Relaxed structures from a DFT study of interstitial H near the interface of Si3N4 on the polar faces of Al0.25Ga0.75N

They can include metastable forms and reference structures, such as a clean host or a free molecule. Learned potentials proposed many of the starting structures, and made any amorphous part.

A periodic cell (Al20Ga55H22N146Si50, charge -1), relaxed in r2SCAN:
293
Lattice="11.4786 0 0 -0.4415 11.4701 0 -0.3003 -0.2072 23.7841" pbc="T T T"
H 7.291 10.526 0.051
N 10.241 1.23 0.484
N 0.033 6.63 0.607
N 9.203 4.461 0.686
N 7.086 2.084 0.8
N 0.767 3.557 0.847
N 6.097 5.056 0.752
N 10.583 9.726 0.846
N 3.856 2.763 0.86
N 3.111 5.852 0.949
N 8.327 7.427 0.921
N 5.292 8.066 0.916
N 2.046 8.901 0.92
N 1.703 0.462 1.029
N 7.515 10.5 1.035
N 4.521 11.364 1.085
Ga 8.812 2.574 1.264
Ga 3.898 9.442 1.306
Al 9.289 11.014 1.337
Al 0.45 1.713 1.371
Ga 5.724 3.221 1.413
Ga 10.968 4.9 1.427
Ga 7.844 5.625 1.428
Al 4.779 6.319 1.443
Ga 1.796 7.079 1.416
Ga 10.158 7.901 1.357
Ga 3.426 0.959 1.542
Ga 2.605 4.141 1.454
Ga 7.002 8.704 1.532
Al 0.858 10.235 1.46
Ga 6.68 0.427 1.565
N 0.375 1.798 3.29
N 8.828 2.564 3.28
N 10.985 4.88 3.335
N 10.12 7.88 3.313
N 9.265 10.976 3.256
N 5.688 3.36 3.375
N 2.596 4.095 3.41
N 7.842 5.586 3.359
N 4.842 6.363 3.37
N 1.753 7.138 3.406
N 6.974 8.664 3.449
N 3.916 9.364 3.366
N 0.874 10.119 3.365
N 6.616 0.275 3.494
N 3.505 1.012 3.476
Ga 1.7 0.485 3.939
Al 3.064 5.864 3.928
Ga 10.572 9.683 3.95
Ga 10.122 1.282 3.96
Ga 7.038 2.082 3.986
Ga 3.927 2.804 4.014
Ga 0.828 3.555 3.974
Ga 9.222 4.334 3.961
Al 6.104 5.101 3.969
Ga -0.014 6.646 4.002
Ga 8.341 7.383 3.969
Al 5.22 8.136 3.971
Al 2.181 8.899 3.974
Ga 7.503 10.465 4.004
Ga 4.384 11.164 3.999
N 1.701 0.489 5.913
N 10.111 1.255 5.913
N 7.007 2.006 5.945
N 0.789 3.572 5.931
N 9.265 4.332 5.912
N 6.121 5.076 5.857
N 3.014 5.869 5.854
N 8.346 7.385 5.911
N 5.205 8.16 5.871
N 2.183 8.881 5.892
N 10.549 9.676 5.899
N 3.913 2.79 5.954
N -0.021 6.585 5.952
N 7.449 10.475 5.953
N 4.389 11.155 5.981
Al 6.561 0.24 6.52
Ga 3.474 0.986 6.545
Ga 8.781 2.531 6.527
Ga 5.683 3.299 6.546
Ga 2.582 4.081 6.527
Al 10.995 4.829 6.522
Ga 7.883 5.587 6.494
Ga 4.788 6.356 6.501
Al 1.736 7.126 6.477
Ga 10.12 7.898 6.529
Ga 6.983 8.665 6.497
Al 3.911 9.396 6.504
Ga 0.85 10.168 6.542
Ga 0.399 1.765 6.565
Ga 9.23 10.941 6.555
N 6.542 0.232 8.431
N 10.994 4.804 8.417
N 7.828 5.569 8.43
N 1.73 7.111 8.369
N 6.946 8.638 8.443
N 3.93 9.344 8.399
N 3.429 1.017 8.517
N 0.422 1.716 8.534
N 8.765 2.518 8.466
N 5.636 3.304 8.501
N 2.614 4.022 8.487
N 4.832 6.332 8.466
N 10.106 7.927 8.471
N 0.853 10.206 8.519
N 9.218 10.93 8.503
Ga 9.199 4.328 9.021
Al 6.107 5.05 9.045
Ga -0.036 6.619 9.008
Ga 8.313 7.375 9.003
Al 5.223 8.104 9.017
Ga 4.314 11.148 9.046
Ga 10.092 1.248 9.108
Ga 6.982 2.01 9.085
Al 3.902 2.768 9.091
Ga 0.844 3.531 9.124
Ga 3.025 5.831 9.073
Ga 2.162 8.871 9.089
Ga 7.428 10.421 9.072
Al 1.727 0.468 9.154
Ga 10.565 9.707 9.18
N 9.181 4.314 10.941
N 6.12 5.008 10.937
N -0.031 6.645 10.929
N 8.331 7.385 10.91
N 5.202 8.089 10.902
N 10.062 1.297 11.049
N 3.9 2.766 10.988
N 2.956 5.845 11.02
N 7.422 10.412 11.035
N 4.255 11.052 10.989
N 1.689 0.462 11.081
N 7.03 1.979 11.058
N 0.809 3.496 11.12
N 2.177 8.805 11.05
N 10.553 9.761 11.194
Ga 10.955 4.866 11.499
Ga 4.772 6.275 11.543
Ga 6.971 8.599 11.549
Ga 6.456 0.165 11.58
Al 0.345 1.706 11.635
Al 8.775 2.577 11.56
Ga 5.665 3.233 11.622
Ga 7.851 5.625 11.566
Al 1.657 7.074 11.641
Ga 10.085 7.909 11.575
Al 3.92 9.27 11.586
Ga 3.477 0.973 11.691
Ga 9.119 11.025 11.746
Ga 2.596 4.057 11.752
Ga 0.941 10.117 11.83
H 0.211 1.486 13.208
H 3.758 1.138 13.28
N 6.058 -0.027 13.406
N 8.914 2.931 13.366
N 10.762 5.186 13.415
N 4.974 6.099 13.442
N 6.954 8.273 13.433
N 8.047 5.761 13.482
N 1.362 7.149 13.504
N 9.96 7.815 13.463
N 4.041 8.685 13.526
N 2.937 4.233 13.62
N 5.554 3.131 13.708
N 1.565 9.835 13.744
N 8.981 -0.018 13.78
H -0.048 4.523 13.843
H 6.524 3.371 13.943
Si 9.119 4.553 13.91
H 4.242 9.618 13.924
Si 8.368 7.405 13.987
Si 5.466 7.606 14.028
Si -0.248 6.826 14.058
H 0.386 2.626 14.232
Si 4.53 4.636 14.191
Si 2.362 8.333 14.266
H 9.286 10.965 14.335
Si 5.547 1.315 14.421
Si 8.788 1.701 14.536
Si 6.92 11.164 14.473
N 0.503 3.36 14.947
Si 0.859 10.618 15.016
N 7.212 1.369 15.119
Si 2.142 3.841 15.066
N 1.482 0.816 15.332
N 10.632 10.634 15.464
N 9.165 4.288 15.575
N 10.044 1.793 15.739
N 3.339 2.712 15.697
N 5.671 7.636 15.737
N 8.434 7.829 15.696
N 4.61 0.435 15.752
N -0.439 6.721 15.788
N 6.568 10.167 15.789
N 4.672 4.812 15.923
N 2.784 7.995 15.943
Si 10.568 3.402 15.984
Si -0.142 0.779 16.098
Si 2.978 1.153 16.129
H 9.007 5.07 16.198
N 1.921 5.192 16.163
Si 7.013 8.574 16.29
N 1.266 10.015 16.604
Si 9.782 7.521 16.71
Si 4.343 7.885 16.724
Si 4.505 3.332 16.825
Si 5.222 10.838 16.766
Si 0.441 5.634 16.877
H 6.383 2.045 16.964
Si 3.384 5.367 17.018
Si -0.372 10.153 17.073
Si 2.468 9.142 17.33
N 4.203 9.536 17.33
N 11.051 4.129 17.423
N 5.635 2.347 17.591
H 6.812 6.004 17.722
N 10.307 8.861 17.727
N -0.155 0.266 17.816
N 2.531 1.332 17.777
N 9.398 6.395 17.931
N 4.031 6.651 17.914
N 7.063 8.755 18
N 6.721 0.093 18.059
H 1.884 0.642 18.131
N 3.454 3.996 18.059
H 0.973 7.523 18.143
N 0.608 6.581 18.279
H 8.726 2.125 18.572
Si 7.946 5.954 18.663
Si 7.291 10.356 18.744
Si 2.692 2.691 18.803
Si 10.077 3.86 18.895
N 1.851 8.805 18.905
N 9.663 2.175 18.962
Si 5.759 1.251 19.052
N 8.377 4.388 19.205
Si 10.636 6.494 19.176
Si 10.353 0.638 19.252
N 8.928 10.649 19.29
Si 10.06 9.261 19.417
Si 4.307 6.232 19.628
Si 6.531 8.098 19.568
N 3.955 2.164 19.874
N 1.412 3.063 19.902
N 10.979 4.966 19.892
N 4.442 11.245 19.883
N 5.439 4.838 19.991
N 7.548 6.85 20.098
N 4.932 7.833 20.081
Si 1.595 10.059 20.115
N 6.433 2.414 20.249
N 9.983 7.737 20.153
N 6.607 9.715 20.187
Si 7.135 3.983 20.3
N 2.643 6.036 20.325
N -0.106 9.934 20.3
N 2.143 0.29 20.406
Si 1.161 4.741 20.487
Si 4.929 3.311 20.615
Si 2.133 7.688 20.614
Si 3.776 0.673 20.737
Si 4.681 9.607 20.685
Si 1.125 1.584 20.947
H -0.439 10.689 20.907
N 10.977 0.936 20.988
N 2.863 9.231 21.089
Si 8.748 7.367 21.307
H 0.199 8.345 21.642
N 0.738 7.482 21.714
Si 7.201 10.05 21.79
N 8.352 0.254 22.037
N 7.359 4.308 22.033
N 8.233 8.738 22.147
N 0.778 4.862 22.199
N 9.575 6.034 22.225
H 7.546 0.825 22.319
N 4.509 3.571 22.257
H 5.423 6.087 22.341
N 5.44 10.059 22.283
N 4.039 0.818 22.404
Si 9.797 1.254 22.385
N 1.659 2.274 22.435
N 10.115 3.044 22.381
Si -0.16 6.261 22.604
Si 8.971 4.415 22.694
Si 5.757 4.722 22.787
Si 3.431 2.333 22.941
Si 0.379 3.368 22.906
Si 4.004 10.669 23.177
H 10.245 9.498 23.606
H 7.981 7.39 23.693
H 5.032 7.925 23.68
H 1.828 8.728 23.685

A periodic cell (Al20Ga55H22N146Si50, charge +1), relaxed in HSE06:
293
Lattice="11.4786 0 0 -0.4415 11.4701 0 -0.3003 -0.2072 23.7841" pbc="T T T"
H 7.301 10.311 0.019
N 10.2 1.204 0.469
N 0.039 6.633 0.537
N 9.176 4.412 0.678
N 6.993 1.981 0.791
N 3.836 2.718 0.83
N 0.753 3.525 0.836
N 6.09 5.028 0.765
N 2.124 8.902 0.848
N 10.565 9.684 0.829
N 4.306 11.078 0.768
N 1.638 0.418 0.946
N 3.1 5.809 0.947
N 8.308 7.374 0.92
N 5.245 8.043 0.915
N 7.474 10.421 1.006
Ga 8.74 2.499 1.251
Ga 10.139 7.864 1.345
Al 9.253 10.97 1.325
Ga 6.542 0.276 1.425
Ga 3.362 0.896 1.439
Al 0.409 1.678 1.36
Ga 5.691 3.19 1.403
Ga 10.952 4.869 1.404
Ga 7.834 5.576 1.448
Ga 1.794 7.053 1.383
Al 0.841 10.194 1.427
Ga 2.584 4.099 1.461
Al 4.761 6.271 1.457
Ga 6.988 8.632 1.55
Ga 3.902 9.331 1.5
N 9.229 10.939 3.237
N 0.36 1.757 3.272
N 8.793 2.517 3.252
N 10.965 4.848 3.311
N 10.104 7.843 3.297
N 0.863 10.079 3.331
N 6.528 0.206 3.369
N 3.494 0.957 3.381
N 5.664 3.322 3.356
N 2.577 4.057 3.404
N 7.827 5.548 3.367
N 4.825 6.329 3.374
N 1.734 7.113 3.372
N 3.899 9.323 3.421
N 6.95 8.614 3.454
Ga 1.688 0.448 3.922
Ga 10.1 1.244 3.944
Ga 6.999 2.013 3.932
Al 3.042 5.83 3.928
Ga 10.549 9.65 3.936
Ga 3.905 2.756 3.99
Ga 0.805 3.521 3.968
Ga 9.203 4.288 3.955
Al 6.089 5.057 3.977
Ga -0.032 6.609 3.997
Ga 8.331 7.343 3.982
Al 5.216 8.079 4.017
Al 2.14 8.856 4
Ga 7.454 10.436 3.972
Ga 4.346 11.145 4.036
N 1.695 0.461 5.892
N 10.098 1.228 5.895
N 6.989 1.958 5.901
N 3.896 2.751 5.93
N 0.776 3.544 5.921
N 9.253 4.3 5.902
N 6.108 5.043 5.86
N 2.999 5.843 5.851
N -0.031 6.559 5.944
N 8.336 7.36 5.916
N 5.193 8.129 5.895
N 2.164 8.852 5.9
N 10.537 9.651 5.885
N 7.424 10.455 5.922
N 4.369 11.13 5.985
Al 6.549 0.213 6.531
Ga 8.763 2.498 6.513
Ga 5.67 3.258 6.532
Ga 2.57 4.051 6.522
Al 10.984 4.801 6.524
Ga 7.874 5.558 6.498
Ga 4.775 6.32 6.516
Al 1.722 7.094 6.493
Ga 10.114 7.873 6.535
Ga 6.976 8.644 6.505
Al 3.895 9.364 6.523
Ga 0.833 10.147 6.549
Ga 9.212 10.917 6.543
Ga 3.454 0.965 6.563
Ga 0.386 1.737 6.557
N 6.538 0.215 8.435
N 10.992 4.79 8.421
N 7.828 5.553 8.435
N 1.726 7.095 8.383
N 6.946 8.624 8.449
N 3.922 9.328 8.414
N 3.424 1 8.525
N 0.418 1.699 8.529
N 8.758 2.501 8.456
N 5.632 3.283 8.49
N 2.611 4.007 8.483
N 4.827 6.314 8.475
N 10.106 7.909 8.477
N 0.848 10.191 8.523
N 9.212 10.914 8.495
Ga 9.199 4.309 9.026
Al 6.106 5.032 9.047
Ga -0.038 6.602 9.024
Ga 8.314 7.359 9.014
Al 5.223 8.088 9.026
Ga 10.089 1.235 9.105
Ga 6.981 1.997 9.087
Al 3.898 2.757 9.098
Ga 0.843 3.515 9.126
Ga 3.022 5.814 9.086
Ga 2.155 8.857 9.107
Ga 7.427 10.407 9.078
Ga 4.311 11.133 9.058
Al 1.719 0.454 9.167
Ga 10.56 9.692 9.184
N 6.127 5 10.942
N 8.342 7.38 10.926
N 5.21 8.084 10.917
N 3.902 2.764 11
N 9.194 4.312 10.954
N 2.963 5.841 11.036
N -0.019 6.641 10.953
N 7.43 10.408 11.043
N 4.264 11.046 11.001
N 1.691 0.454 11.098
N 10.07 1.294 11.051
N 7.038 1.977 11.062
N 0.818 3.497 11.127
N 2.176 8.806 11.08
N 10.558 9.753 11.209
Ga 10.967 4.864 11.518
Ga 4.781 6.27 11.549
Ga 6.465 0.163 11.582
Al 0.353 1.709 11.644
Al 8.786 2.575 11.57
Ga 5.67 3.228 11.619
Ga 7.859 5.617 11.573
Ga 10.096 7.9 11.596
Ga 6.981 8.595 11.557
Al 3.926 9.264 11.595
Ga 3.484 0.967 11.696
Al 1.67 7.07 11.672
Ga 9.131 11.024 11.739
Ga 2.602 4.056 11.767
Ga 0.941 10.117 11.855
H 0.235 1.515 13.227
H 3.765 1.135 13.291
N 6.085 0 13.415
N 8.943 2.94 13.381
N 10.793 5.199 13.455
N 8.073 5.765 13.494
N 5.004 6.099 13.451
N 9.984 7.813 13.496
N 6.971 8.276 13.45
N 1.389 7.151 13.554
N 4.051 8.682 13.558
N 5.565 3.136 13.725
N 2.945 4.269 13.65
N 9.011 -0.001 13.803
N 1.57 9.826 13.822
H 6.535 3.384 13.946
H -0.018 4.534 13.866
Si 9.146 4.561 13.92
H 4.262 9.618 13.94
Si 8.385 7.406 13.992
Si 5.482 7.608 14.034
Si -0.221 6.841 14.098
Si 4.546 4.645 14.202
H 0.437 2.646 14.286
Si 2.381 8.346 14.311
H 9.305 10.974 14.349
Si 5.584 1.34 14.425
Si 6.944 11.188 14.476
Si 8.825 1.715 14.555
N 0.548 3.372 15.007
N 7.243 1.384 15.132
Si 2.174 3.882 15.106
Si 0.896 10.595 15.115
N 1.523 0.795 15.384
N 10.673 10.64 15.546
N 9.198 4.311 15.59
N 3.365 2.735 15.705
N 8.45 7.858 15.707
N 4.652 0.465 15.768
N 10.085 1.821 15.763
N 5.684 7.651 15.751
N 6.584 10.183 15.786
N 4.691 4.834 15.938
N -0.394 6.793 15.874
Si 10.599 3.435 16.004
N 2.802 8.053 16.018
Si -0.101 0.807 16.127
Si 3.024 1.175 16.142
H 9.027 5.096 16.199
N 1.938 5.24 16.239
Si 7.022 8.596 16.283
Si 9.775 7.587 16.735
Si 4.372 7.926 16.743
Si 4.528 3.345 16.833
N 1.286 10.021 16.77
Si 5.275 10.88 16.77
H 6.406 2.058 16.913
Si 0.457 5.677 16.932
Si 3.435 5.392 17.042
Si -0.364 10.216 17.163
N 11.06 4.205 17.448
Si 2.544 9.191 17.443
N 4.259 9.578 17.386
N 5.685 2.364 17.572
H 6.81 6.035 17.694
N 2.587 1.357 17.787
N 10.339 8.897 17.805
N -0.146 0.326 17.864
N 9.396 6.443 17.946
N 4.045 6.7 17.946
H 0.526 7.725 17.929
N 6.842 0.131 18.028
N 7.088 8.774 18.002
N 3.487 4.012 18.053
H 2.021 0.627 18.189
N 0.597 6.822 18.398
H 8.723 2.175 18.615
Si 7.922 5.996 18.658
Si 7.362 10.371 18.725
Si 2.678 2.731 18.791
Si 10.079 3.902 18.903
Si 5.899 1.291 19.002
N 9.667 2.229 18.983
N 8.388 4.451 19.228
Si 10.523 6.538 19.245
N 2.09 8.838 19.193
Si 10.369 0.698 19.282
N 8.976 10.684 19.344
Si 10.101 9.322 19.506
Si 6.502 8.138 19.566
Si 4.297 6.278 19.654
N 4.978 -0.059 19.804
N 1.306 3.035 19.826
N 11.011 5.03 19.865
Si 1.654 7.293 19.908
N 3.83 2.3 19.965
N 5.433 4.911 20.015
N 2.561 5.858 20.125
N 7.5 6.874 20.1
N 4.893 7.929 20.109
N 6.409 2.492 20.215
N 9.897 7.796 20.187
N 6.64 9.763 20.166
Si 7.119 4.056 20.307
N 2.141 0.332 20.356
Si 1.717 10.084 20.434
Si 1.155 4.652 20.485
N -0.028 9.9 20.454
Si 4.904 3.373 20.608
Si 4.786 9.755 20.648
Si 3.776 0.743 20.651
Si 1.129 1.605 20.913
N 10.992 0.936 21.001
H -0.383 10.719 20.965
Si 8.682 7.38 21.334
N 0.704 7.38 21.43
H 0.166 8.246 21.376
N 3.138 9.891 21.512
Si 7.257 10.102 21.77
N 8.373 0.283 22.015
N 7.349 4.328 22.037
N 0.765 4.832 22.179
N 9.551 6.026 22.194
N 8.195 8.751 22.174
N 5.527 10.155 22.247
H 7.57 0.831 22.343
N 4.069 0.945 22.326
N 4.51 3.648 22.259
Si 9.81 1.255 22.389
N 1.671 2.308 22.392
N 10.111 3.039 22.372
H 5.469 6.138 22.387
Si -0.172 6.237 22.52
Si 8.958 4.402 22.696
Si 5.762 4.752 22.801
Si 4.051 10.834 22.809
Si 3.427 2.417 22.898
Si 0.368 3.349 22.902
H 1.895 8.684 23.613
H 10.218 9.461 23.592
H 7.949 7.33 23.697
H 4.974 7.887 23.681

A periodic cell (Al20Ga55H22N146Si50, net moment 1 μB), relaxed in HSE06:
293
Lattice="11.4786 0 0 -0.4415 11.4701 0 -0.3003 -0.2072 23.7841" pbc="T T T"
H 7.374 10.48 0.038
N 10.233 1.221 0.475
N 0.048 6.648 0.598
N 9.199 4.444 0.682
N 6.102 5.057 0.747
N 7.042 2.038 0.822
N 0.77 3.557 0.84
N 10.607 9.713 0.849
N 3.859 2.75 0.852
N 8.33 7.415 0.92
N 5.27 8.095 0.928
N 2.167 8.95 0.887
N 1.695 0.457 1.003
N 3.119 5.85 0.958
N 7.525 10.478 1.034
N 4.452 11.215 0.992
Ga 8.787 2.546 1.257
Al 9.303 11.003 1.347
Al 0.444 1.71 1.363
Ga 5.72 3.228 1.414
Ga 10.971 4.899 1.419
Ga 7.85 5.612 1.431
Al 4.785 6.315 1.447
Ga 1.818 7.101 1.393
Ga 10.16 7.894 1.363
Ga 6.645 0.36 1.537
Ga 3.409 0.949 1.519
Ga 2.601 4.139 1.459
Ga 7.016 8.685 1.539
Ga 3.942 9.402 1.525
Al 0.883 10.229 1.45
N 0.38 1.789 3.281
N 8.824 2.55 3.267
N 10.985 4.874 3.325
N 10.123 7.873 3.313
N 9.265 10.967 3.259
N 3.517 0.998 3.447
N 5.687 3.354 3.37
N 2.597 4.09 3.407
N 7.845 5.579 3.359
N 4.849 6.363 3.371
N 1.757 7.146 3.385
N 0.888 10.108 3.354
N 6.59 0.252 3.459
N 6.976 8.652 3.452
N 3.926 9.358 3.453
Ga 1.705 0.479 3.938
Al 3.064 5.862 3.924
Ga 10.125 1.275 3.957
Ga 7.034 2.065 3.969
Ga 3.927 2.8 4.011
Ga 0.826 3.55 3.972
Ga 9.223 4.322 3.958
Al 6.109 5.091 3.975
Ga -0.01 6.637 4
Ga 8.347 7.372 3.979
Al 5.242 8.112 4.018
Al 2.168 8.886 4.012
Ga 10.577 9.675 3.95
Ga 7.498 10.458 4.004
Ga 4.383 11.179 4.057
N 3.015 5.865 5.849
N 1.706 0.483 5.906
N 10.112 1.249 5.906
N 7.006 1.991 5.929
N 3.912 2.78 5.947
N 0.79 3.565 5.924
N 9.265 4.323 5.906
N 6.122 5.067 5.859
N -0.017 6.579 5.946
N 8.348 7.379 5.915
N 5.212 8.149 5.896
N 2.18 8.873 5.91
N 10.553 9.671 5.896
N 7.446 10.471 5.947
N 4.388 11.153 6.004
Al 6.566 0.235 6.539
Ga 8.78 2.522 6.524
Ga 5.683 3.287 6.544
Ga 2.582 4.075 6.526
Al 10.996 4.821 6.522
Ga 7.885 5.579 6.498
Ga 4.788 6.342 6.514
Al 1.736 7.114 6.489
Ga 10.125 7.892 6.534
Ga 6.991 8.661 6.513
Al 3.913 9.384 6.523
Ga 3.469 0.987 6.565
Ga 0.399 1.759 6.564
Ga 0.848 10.166 6.554
Ga 9.231 10.936 6.555
N 6.544 0.227 8.44
N 10.994 4.799 8.415
N 7.829 5.563 8.43
N 1.73 7.103 8.375
N 3.931 9.338 8.411
N 3.429 1.012 8.524
N 0.421 1.71 8.529
N 8.763 2.511 8.461
N 5.637 3.296 8.496
N 2.615 4.018 8.482
N 4.831 6.324 8.47
N 10.108 7.921 8.472
N 6.95 8.635 8.451
N 0.852 10.201 8.522
N 9.217 10.925 8.501
Ga 9.2 4.32 9.022
Al 6.109 5.043 9.049
Ga -0.037 6.611 9.013
Ga 8.315 7.367 9.01
Al 5.226 8.097 9.024
Ga 10.092 1.243 9.108
Ga 6.984 2.007 9.091
Al 3.902 2.766 9.096
Ga 0.846 3.524 9.123
Ga 3.025 5.824 9.08
Ga 2.161 8.865 9.096
Ga 7.431 10.417 9.083
Ga 4.316 11.143 9.057
Al 1.724 0.464 9.161
Ga 10.564 9.702 9.186
N 9.184 4.31 10.942
N 6.12 5.001 10.939
N -0.031 6.64 10.933
N 8.331 7.38 10.914
N 5.204 8.082 10.908
N 10.062 1.293 11.047
N 3.901 2.763 10.991
N 2.957 5.84 11.023
N 7.422 10.409 11.043
N 4.258 11.047 10.995
N 1.688 0.456 11.082
N 7.029 1.976 11.06
N 0.811 3.493 11.114
N 2.174 8.803 11.055
N 10.551 9.757 11.198
Ga 10.957 4.86 11.502
Ga 4.772 6.269 11.546
Ga 6.456 0.163 11.588
Al 0.347 1.704 11.631
Al 8.777 2.574 11.562
Ga 5.664 3.228 11.624
Ga 7.852 5.619 11.568
Al 1.657 7.07 11.646
Ga 10.084 7.903 11.58
Ga 6.972 8.594 11.555
Al 3.919 9.263 11.586
Ga 3.475 0.968 11.691
Ga 9.121 11.025 11.747
Ga 2.596 4.053 11.753
Ga 0.939 10.114 11.836
H 0.22 1.483 13.205
H 3.734 1.132 13.283
N 6.06 -0.007 13.417
N 8.917 2.93 13.367
N 10.767 5.181 13.419
N 4.979 6.089 13.444
N 6.952 8.265 13.438
N 8.051 5.756 13.482
N 1.358 7.151 13.51
N 9.956 7.807 13.467
N 4.038 8.675 13.529
N 2.934 4.235 13.624
N 5.551 3.126 13.72
N 8.98 -0.009 13.79
H -0.047 4.521 13.85
N 1.563 9.831 13.758
Si 9.125 4.551 13.907
H 4.242 9.607 13.923
H 6.518 3.372 13.951
Si 8.366 7.397 13.988
Si 5.464 7.598 14.026
Si -0.252 6.823 14.059
H 0.396 2.625 14.249
Si 4.524 4.631 14.194
Si 2.36 8.334 14.269
H 9.282 10.975 14.344
Si 5.559 1.33 14.434
Si 8.793 1.707 14.542
Si 6.919 11.178 14.482
N 0.511 3.357 14.96
Si 0.869 10.613 15.035
N 7.218 1.376 15.134
Si 2.144 3.852 15.073
N 1.491 0.811 15.348
N 10.643 10.638 15.473
N 9.169 4.285 15.572
N 10.052 1.797 15.743
N 3.341 2.724 15.702
N 5.67 7.64 15.736
N 8.43 7.831 15.698
N 4.616 0.454 15.76
N -0.445 6.723 15.791
N 6.565 10.175 15.793
N 4.663 4.821 15.925
Si 10.572 3.407 15.984
N 2.784 8.002 15.952
Si -0.133 0.783 16.098
Si 2.984 1.165 16.136
H 9.006 5.064 16.193
N 1.913 5.199 16.171
Si 7.009 8.579 16.282
N 1.264 10.014 16.634
Si 9.778 7.524 16.708
Si 4.346 7.895 16.721
Si 4.499 3.346 16.829
Si 5.22 10.847 16.763
Si 0.429 5.64 16.88
H 6.367 2.046 16.955
Si 3.378 5.382 17.013
Si -0.376 10.162 17.081
Si 2.473 9.14 17.341
N 4.202 9.544 17.332
N 11.043 4.142 17.426
N 5.629 2.354 17.59
H 6.804 6.021 17.73
N 10.304 8.864 17.729
N -0.156 0.274 17.82
N 2.523 1.349 17.782
N 9.395 6.403 17.936
N 4.031 6.663 17.913
N 7.057 8.765 17.999
N 6.714 0.102 18.059
H 1.84 0.681 18.108
N 3.456 4.018 18.065
H 0.955 7.532 18.12
N 0.602 6.597 18.281
H 8.745 2.14 18.544
Si 7.943 5.966 18.665
Si 7.285 10.364 18.735
Si 2.683 2.712 18.796
Si 10.077 3.877 18.895
N 1.89 8.799 18.946
Si 5.763 1.271 19.038
N 9.666 2.191 18.968
Si 10.351 0.649 19.249
N 8.375 4.402 19.21
Si 10.63 6.51 19.177
N 8.921 10.659 19.289
Si 10.052 9.273 19.409
Si 4.299 6.237 19.617
Si 6.524 8.107 19.559
N 3.947 2.189 19.867
N 1.407 3.08 19.901
N 10.98 4.984 19.892
N 4.434 11.254 19.877
N 5.441 4.857 20
N 7.538 6.861 20.101
N 4.92 7.85 20.073
Si 1.594 10.07 20.137
N 6.421 2.431 20.247
N 9.971 7.754 20.156
N 6.594 9.727 20.181
Si 7.13 4.001 20.296
N 2.638 6.043 20.312
N -0.108 9.949 20.285
N 2.139 0.303 20.415
Si 1.161 4.764 20.481
Si 4.925 3.329 20.609
Si 2.124 7.701 20.568
Si 3.768 0.7 20.7
Si 4.666 9.606 20.656
Si 1.123 1.607 20.938
H -0.442 10.709 20.885
N 10.979 0.945 20.99
N 2.852 9.24 21.135
Si 8.739 7.372 21.303
H 0.169 8.329 21.579
N 0.727 7.482 21.677
Si 7.217 10.054 21.768
N 8.352 0.251 22.031
N 7.359 4.313 22.031
N 8.218 8.74 22.149
H 7.543 0.844 22.241
N 0.776 4.87 22.195
N 9.57 6.041 22.228
N 4.503 3.602 22.251
H 5.436 6.112 22.349
N 5.428 10.052 22.267
N 4.069 0.886 22.37
Si 9.804 1.253 22.382
N 1.668 2.293 22.427
N 10.117 3.043 22.383
Si -0.162 6.27 22.586
Si 8.972 4.416 22.691
Si 5.762 4.739 22.777
Si 3.422 2.384 22.928
Si 0.376 3.376 22.899
Si 4.08 10.811 23.053
H 10.263 9.49 23.612
H 7.989 7.376 23.694
H 4.985 7.973 23.694
H 1.953 8.773 23.652
